formula	symmetry	case	theory	remark	biaxial σ_ideal (true stress, first peak) [GPa]	biaxial engineering strain at peak stress [%]	σ_ideal/M_biaxial
platinum dialuminide	Fm-3m, No. 225	CaF2-type, (111) biaxial tension, equal in-plane strains, zero out-of-plane normal stress	r2SCAN meta-GGA	not checked against measurements; in r2SCAN an instability sets in before the peak	24.5	20	0.119